| formula | system | theory | remark | result |
|---|---|---|---|---|
| bare amorphous InGaZnO4 | etch step PF3(g) → F (on 1 In and 1 Zn) + PF2 (on 1 O) (PF3 breaking its P-F bond), 1.16 nm² cell | rev-vdW-DF2//r2SCAN+rVV10 | not checked against measurements; one patch of a glass that a learned potential made | E_ads = E(surface + reactant) − E(surface) − E(reactant) -0.56 eV; product energy relative to the separated reactants -1.20 eV |
| H-terminated Si(111) (one H per surface Si atom) | etch step (*Si)GeHCl2 + H2O(g) → *SiH + GeHCl2(OH)(g) (H2O breaking the last Ge-Si back bond), 1.15 nm² slab model | rev-vdW-DF2//r2SCAN+rVV10 | not checked against measurements | E_ads = E(surface + reactant) − E(surface) − E(reactant) -0.25 eV; ΔE_rxn with reactants and products at infinite separation 0.37 eV; adsorbed product complex energy with respect to the isolated reactants 0.13 eV; E_des of the gaseous product 0.24 eV |